{"compound": "YNbO4", "space_group": "P21", "method": "PBE", "remark": "doubtful: it includes the strain energy of another functional's geometry", "ΔE_f [eV atom⁻¹]": -3.10}
{"compound": "WTi3S3Se5", "space_group": "Pm", "method": "r2SCAN+rVV10", "remark": "doubtful: it includes the strain energy of another functional's geometry", "ΔE_f [eV atom⁻¹]": -1.09}
{"compound": "rhombohedral Al₂YLuO₆", "space_group": "#155", "method": "PBE", "remark": "doubtful: it includes the strain energy of another functional's geometry", "ΔE_f [eV atom⁻¹]": -3.25}
{"compound": "trigonal Ga₄Tl₄S₃Se₅", "space_group": "#156", "method": "SevenNet-l3i5 (machine-learned potential)", "remark": "doubtful: it includes the strain energy of another functional's geometry", "ΔE_f [eV atom⁻¹]": -0.29}
{"compound": "monoclinic Zn₂GeP₂I₂", "space_group": "#5", "method": "PBE", "ΔE_f [eV atom⁻¹]": -0.15}
{"compound": "monoclinic AlGaIn₃Sb₅", "space_group": "#8", "method": "PBE", "ΔE_f [eV atom⁻¹]": -0.13}
{"compound": "trigonal Bi₅SbSe₆", "space_group": "#156", "method": "PET-OMAD-S (machine-learned potential)", "remark": "doubtful: it includes the strain energy of another functional's geometry", "ΔE_f [eV atom⁻¹]": -0.29}
{"compound": "hexagonal ordered InSe₀.₅S₀.₅", "space_group": "#186", "method": "PET-MAD-S 1.6+D3(BJ) (machine-learned potential)", "ΔE_f [eV atom⁻¹]": -0.71}
{"compound": "GeBi2S2Te2", "space_group": "I-4m2", "method": "SevenNet-0 (machine-learned potential)", "ΔE_f [eV atom⁻¹]": -0.14}
{"compound": "cubic SnAu", "space_group": "#221", "method": "PBE", "ΔE_f [eV atom⁻¹]": -0.01, "expt.": "SnAu (nickel arsenide structure, P63/mmc): formation enthalpy = -31 kJ/mol"}
{"compound": "trigonal Sn₃Cu₅Ni₄", "space_group": "#156", "method": "PW91", "remark": "doubtful: it includes the strain energy of another functional's geometry", "ΔE_f [eV atom⁻¹]": -0.02}
{"compound": "MgHgZn2S4", "space_group": "P3m1", "method": "PET-OMat-S (machine-learned potential)", "ΔE_f [eV atom⁻¹]": -0.77}
{"compound": "ordered W₀.₅Mo₀.₅Te₂", "system": "sheet", "method": "PBE", "ΔE_f [eV atom⁻¹]": -0.17}
{"compound": "hexagonal LaH₂F", "space_group": "#191", "method": "PW91", "ΔE_f [eV atom⁻¹]": -1.68}
{"compound": "orthorhombic InNi₂Sb", "space_group": "#51", "method": "r2SCAN+rVV10", "remark": "doubtful: it includes the strain energy of another functional's geometry", "ΔE_f [eV atom⁻¹]": -0.21}
{"compound": "tetragonal V₂SiC", "space_group": "#123", "method": "PET-OMAD-S (machine-learned potential)", "ΔE_f [eV atom⁻¹]": 0.15}